Computed values

Ca2Au3In4Ge2 [#65] / r²SCAN / formation energy from the elements -0.5 eV atom⁻¹